a free-standing (211) film of 5 cation layers cut from antipolar orthorhombic (Pbca) HfO2, indexed on a 10.0 × 5.2 × 5.0 Å cell, in-plane lattice relaxed, with areas as cut, bare / r²SCAN+rVV10 (remark: not checked against measurements) / lower principal in-plane strain from the bulk's lattice (positive if tensile): -1.32 % / higher principal in-plane strain from the bulk's lattice (positive if tensile): -1.17 % / energy gained by relaxing the in-plane lattice: 14.2 meV per cation
substrate-free ZrO2 film 3 cation layers thick, cut parallel to the (101) plane of the tetragonal P42/nmc crystal, 3.6 × 3.6 × 5.2 Å cell setting, bare surfaces, lateral lattice parameters relaxed, areas from the unrelaxed slab / r²SCAN+rVV10 (remark: not checked against measurements; the film left that phase as it relaxed, and what it became depends on the search) / lower principal in-plane strain from the bulk's lattice (positive if tensile): -5.10 % / higher principal in-plane strain from the bulk's lattice (positive if tensile): -3.68 % / energy gained by relaxing the in-plane lattice: 113.8 meV per cation